Calculated properties

compound	symmetry	system	method	remark	result
β-Si<sub>3</sub>N<sub>4</sub>(0001) with NH<sub>2</sub> and NH coverages of 6.0 and 6.0 nm⁻²	-	band of the antisymmetric N-H stretch of weakly hydrogen-bonded NH2 bonded to Si (the lower in wavenumber of 2 such; 2 modes per cell) at the reacting site after the step N-H* + HfI4 → N-HfI3* + HI, 1.5 nm² cell	r²SCAN+rVV10	not checked against measurements; the product may have lower forms	infrared intensity I<sub>⊥</sub> (per cell, field perpendicular to the surface plane) 1.0 km/mol
monoclinic zirconium(IV) oxide	#14	Au atom occupying a Zr lattice site, charge +2, spin 1/2, about C1 symmetry, nucleus: O with 3 Zr at 2.07 to 2.13 Å, 2.66 Å from the atom with the most spin	r²SCAN on HSE06 geometries	in a test radical the isotropic part was over 25% off the all-electron value	¹⁷O isotropic hyperfine coupling constant -13.4 MHz; uniaxial hyperfine constant b of the oxygen-17 nucleus (A∥ = a + 2b) -14.7 MHz
non-crystalline In–Ga–Zn oxide with [In]:[Ga]:[Zn] = 3:2:1	-	O atom (bonded to 3 Ga; 3.52 Å from the defect) at an O vacancy holding two H (charge +2; as one H on metal and a hydroxyl; the missing O was bonded to 1 In, 1 Ga and 1 Zn; nearest metals Zn at 1.9 Å, Ga at 1.9 Å, In at 2.3 Å, Ga at 3.3 Å and In at 3.7 Å)	DFT-r2SCAN	not checked against measurements; a learned potential made the glass; without the cell's charged background, about 0.2 eV higher per unit of positive charge; with the core hole its sign may differ	O 1s XPS binding energy shift (initial-state approximation) referenced to the mean of all O sites in the defect-free film 0.72 eV; O 1s binding energy shift without final-state effects, relative to the same atom in the absence of the defect 0.04 eV
Aurivillius-phase strontium bismuth tantalum oxide	#36	Cd atom occupying a Sr lattice site, with the pure elements as reservoirs	DFT-HSE06	not checked against measurements	E<sub>form</sub> (E<sub>F</sub> at midgap) 4.96 eV; q minimizing the formation energy E<sub>f</sub>(q) at E<sub>F</sub> = E<sub>g</sub>/2 above the VBM 0.00 e; formation energy at the VBM for charge state 0 4.96 eV
otherwise H-saturated Si(110) surface	-	band of the Si-H stretch of SiH bonded to three Si (2 modes per cell) beside the reacting site before the step Ga(CH3)3(g) → Ga(CH3)2* + CH3* (at two bonded surface atoms (bare Si and bare Si)), 1.3 nm² cell	rev-vdW-DF2	-	intensity-weighted average harmonic wavenumber 2080 cm-1
aqueous [Bi(C<sub>4</sub>H<sub>5</sub>O<sub>6</sub>)(H<sub>2</sub>O)<sub>7</sub>]²⁺ ion	-	square antiprismatic, singlet, ligand bound by 1 carboxyl O, protonated at alcohol O ×2 and carboxyl O; ligand, in any protonation state: L-tartrate	B3LYP-D4/C-PCM with no outer waters	-	r(O–H) for the most positive H 0.977 angstrom; ZPVE 719.2 kJ mol⁻¹; ligancy of Bi 8
the reaction N2O* → N2* + O* on Mo(110) precovered with 2.3 acac per nm²	-	1.75 nm² cell, acac: acetylacetonate	harmonic transition-state theory on rev-vdW-DF2	this method missed its lab check on clean surfaces' barriers; the layer has a lower arrangement that the search missed; the layer rearranges into a higher form than its reference, and a lower one may exist	common logarithm of the reaction probability per surface collision from the gas phase at 300 °C, layer blocking not included 0.0
4H-carborundum	-	Sc atom occupying a C lattice site, 4H polytype, hexagonal (h) C site, charge +3, 2 unpaired electrons, Sc relaxed off the site, like an interstitial beside a vacancy, no free-carrier scattering, 1e20 defects/cm³	r²SCAN + T-matrix and Boltzmann transport	this method missed its lab check on dopants that give free carriers; the defect's scattering is probably a little low; leaves out scattering by the defect's spin or reorientation	mode-averaged phonon-defect scattering rate at 2 THz with only the interatomic force constants (IFCs) perturbed 0.84 ns⁻¹; mode-averaged phonon-defect scattering rate at 3 THz with only the interatomic force constants (IFCs) perturbed 6.3 ns⁻¹; mode-averaged phonon-defect scattering rate at 4 THz with only the interatomic force constants (IFCs) perturbed 49 ns⁻¹; mode-averaged phonon-defect scattering rate at 6 THz with only the interatomic force constants (IFCs) perturbed 240 ns⁻¹; mode-averaged phonon-defect scattering rate at 8 THz with only the interatomic force constants (IFCs) perturbed 180 ns⁻¹; mode-averaged phonon-defect scattering rate at 12 THz with only the interatomic force constants (IFCs) perturbed 210 ns⁻¹
single Mg atom adsorbed at an A-type, square-microfaceted step of Au(111)	-	-	transition-state theory on r²SCAN+rVV10	this method missed its lab check on barriers; the adatom is metastable, as it's lower once it enters or rearranges the surface; the prefactor is assumed, and may be tenfold off; only a scale, as the barrier is under 3 kT	step-edge exchange rate per path for adatom descent at 25 °C 3.7e+11 s⁻¹; step-edge exchange rate per path for adatom descent at 100 °C 5.3e+11 s⁻¹; step-edge exchange rate per path for adatom descent at 250 °C 7.8e+11 s⁻¹; step-edge exchange rate per path for adatom descent at 400 °C 9.7e+11 s⁻¹
oxalic-acid wet-etch step cleaving the Al-O bond of Al(OH)<sub>2</sub>(H<sub>2</sub>O)-OAl(OH)<sub>2</sub>(H<sub>2</sub>O), a cluster representing Al<sub>2</sub>O<sub>3</sub>, in water	-	3 further explicit waters, etchant at 1 mol/L, a path on which the metal first binds the new group	PBE0-D3(BJ)/SMD//B3LYP-D4	this method missed its lab check; includes the metal's uptake of water; the metal may hold too few waters; forms with a further bridge, which can be much lower, were left out	relative free energy of the product complex (PC) at 25 °C, with the sum of the isolated reactants set to zero -89.6 kJ mol⁻¹
W-substituted cubic SrTiO<sub>3</sub> (Pm-3m) ([W] = 6.2×10²⁰ cm⁻³, 3.7% of Ti sites)	-	periodic array of neutral dopants, at the undoped r2SCAN lattice, no spin-orbit coupling	TASK on r²SCAN geometries	not checked against measurements	Fermi level relative to the conduction band minimum in the rigid-band model of the undoped host with the same number of electrons 0.150 eV; N(E<sub>F</sub>) of the undoped host with rigid bands filled to the same electron concentration 1.6e+22 per eV per cm³
amorphous indium-zinc oxide (1:3 In:Zn)	-	O atom (of those within 4 Å) whose 1s level changes most at interstitial H (charge -1)	DFT-r2SCAN	such values missed their lab check; a learned potential made the glass; some sites may ionize in a larger cell; some sites aren't minima in HSE06; some sites include a lasting rearrangement of the glass; most sites probably have a lower form	mean absolute value of C_Q(O-17) over the 5 sites bonded to 4 Zn 2.85 MHz
anatase (titanium(IV) oxide)	-	Ni atom occupying a Ti lattice site, charge +2, spin 1, about C2 symmetry, nucleus: Ti with 6 O at 1.87 to 2.37 Å, 2.37 Å from the atom with the most spin, mean of 2 alike	DFT-HSE06	hardly checked against measurements for such a metal; a lower, rearranged state exists	principal value of A(⁴⁷Ti) with the smallest magnitude 0.61 MHz; principal value of A(⁴⁷Ti) with the second-largest magnitude 0.74 MHz; ⁴⁷Ti principal hyperfine coupling constant (largest in magnitude) 0.77 MHz; core-polarization contribution to the ⁴⁷Ti isotropic hyperfine coupling -0.17 MHz
amorphous gallium-zinc oxide (1:1 Ga:Zn)	-	Ga atom (bonded to 4 O at 1.86 to 1.92 Å), defect-free, quenched sample 6	LAK on r²SCAN geometries	such values missed their lab check; a learned potential made the glass	⁷¹Ga quadrupole coupling constant (C_Q) -15.8 MHz
α-Al2O3	R-3c	interstitial Ta, net spin 1 μB at charge 0 and 2 μB at charge -1, in a metastable form at charge 0	HISS	one charge is never the lowest (negative U); the spin is unsure; from an extrapolated curve; such values missed their lab check	lattice relaxation energy in charge state -1, starting from the relaxed structure of charge state 0 2.64 eV
zinc-blende GaAs	F-43m	As on Ga's site next to Be on Ga's site, charge 0, spin 1/2, about Cs symmetry, nucleus: Ga with 4 As at 2.45 to 2.46 Å, 10.14 Å from the atom with the most spin	r²SCAN on HSE06 geometries	-	Voronoi spin population of the atom 0.011 electrons